First-principles data

Crystal & Symmetry & Functional & Result \\
\hline
RuFeTaGe & #216 & DFT (r2SCAN) & V/N 14.0 Å³/atom \\
RhLa$_8$Sb$_2$ & #12 & DFT (r2SCAN) & V/N 34.2 Å³/atom \\
La6Ti3O5Se9 & C2/m & hybrid DFT (HSE06) & theoretical bandgap 0.33 eV \\
Heusler GaTaRu$_2$ & - & DFT (r2SCAN) & per-atom electron population of the occupied Ga(4p) states 2.3; E$_F$-referenced center of mass of the occupied Ga 4p partial DOS -4.48 eV \\